Q: What does DFT (r2SCAN) give for tetragonal AlAgGeS4 (I-4)?
A: The DOS effective mass md* of the conduction band is 3.9 mₑ, the conduction band effective density of states Nc at 300 K is 1.9e+20 per cm³, the energy separation between the two lowest conduction bands is 0.68 eV, the hole effective mass is 1.8 mₑ, the m*_DOS,h is 4.3 mₑ and the effective density of states in the valence band at 300 K is 2.3e+20 per cm³.

Task: estimate the r2SCAN+rVV10 result for monoclinic C4H12N6O4S2 (C2/c).
Answer: hole effective mass along [010] 2.3 mₑ and effective mass of holes in the c direction 3.5 mₑ